We ran DFT (r2SCAN) on the (001) face of Hf2 N4 Zr1 (space group No. 63) (top layer half a plane of ZrN, then N) and found that its N surface-atom displacement along the outward normal, referenced to the slab center is 0.02 Å and its Zr surface-atom displacement along the outward normal, referenced to the slab center is -0.46 Å.

When La$_\text{Ca}$ in monoclinic double perovskite Sr$_2$CaMoO$_6$ is calculated with r2SCAN with HSE06 band edges (remark: further charges may be stable), the ZPL energy for electron capture by the +2 charge state is 2.97 eV, the E$_{rel}$ (e⁻ capture at q = +2) is 1.26 eV, the mean phonon energy ħω for electron capture at q = +2 is 53 meV, the lower bound on the HR factor for electron capture at charge +2 is 23.7, the classical activation energy for non-radiative electron capture by a centre of charge +2 is 0.58 eV and the emission maximum assuming radiative electron capture by a center of charge +2 is 1.71 eV.

We ran DFT (r2SCAN) on the Si$_\text{Ga}$-Zn$_\text{Ga}$ associate in cubic GaP and found that its lowest energy found relative to the nearest-neighbour configuration for defects 5.45 Å apart in charge state 0 is 0.12 eV.

We ran r2SCAN with HSE06 band edges on Ni on Mg's site in Mg3P2 (space group Ia-3) (remark: further charges may be stable) and found that its charge-state transition level (+1/0) referenced to the VBM is 0.58 eV, its charge-state transition level (+1/0) under the CBM is 1.66 eV, its charge-state transition level (0/-1) referenced to the VBM is 1.67 eV and its charge-state transition level (0/-1) under the CBM is 0.58 eV.

When S vacancy in Ag2HgSnTe2S2 (space group C2) (in the growth that favours it most) is calculated with r2SCAN+rVV10 with HSE06 band edges (remark: further charges may be stable), the defect formation energy ΔH$_D$,q (q = +2, E$_F$ = E$_V$) is 1.39 eV, the defect formation energy ΔH$_D$,q (q = +1, E$_F$ = E$_V$) is 1.11 eV and the defect formation energy ΔH$_D$,q (q = 0, E$_F$ = E$_V$) is 0.97 eV.

We ran r2SCAN+rVV10 on the (110) face of P1 Te3 Y4 (space group No. 65) (top layer half a plane of Te, then Y) and found that its electron work function is 4.5 eV.

When a random solid solution of V$_x$Ru$_{1-x}$O$_2$ (x = 0.75) (space group No. 51) is calculated with r2SCAN+U (remark: The cell didn't keep the structure that is given, since the atoms of one kind of site moved 0.13 Å together, so its values are those of a distorted form), the mean V–O bond distance in the given structure is 1.94 Å and the mean Ru–O bond distance in the given structure is 1.97 Å.

When C14H16FeN2O6 (space group P21/c) is calculated with r2SCAN+rVV10, the E$_{exfol}$ is 21.5 meV/Å^2, the exfoliation energy E$_{exf}$ is 35 meV/atom, the exfoliation energy of the unrelaxed monolayer is 31.0 meV/Å^2, the monolayer IP is 3.18 eV and the χ (monolayer) is 1.95 eV.

When Cl$_\text{O}$ in schafarzikite-type MgSb$_2$O$_4$ (site 8h at 0.13 0.4 0, in the growth that favours it most) is calculated with r2SCAN with HSE06 band edges (remark: further charges may be stable), the energy of defect formation with the Fermi level at the gap centre is 0.78 eV.

When the (10$\bar{2}$) face of Sc2 Te3 (space group No. 11) (top layer Te, then ScTe) is calculated with r2SCAN+rVV10, the surface formation energy is 0.5 J/m^2.

When the (101) face of La1 Pt2 Si2 (space group No. 129) (top layer half a plane of La, then PtSi) is calculated with DFT (r2SCAN), the electron work function is 2.8 eV.

We ran RPA+ on HSE06's orbitals on Ni migration by the interstitial mechanism in MgO (rock-salt, charge +2, unpaired electrons: 2) (remark: this method missed its lab check) and found that its migration energy barrier for 3D percolation is 0.33 eV.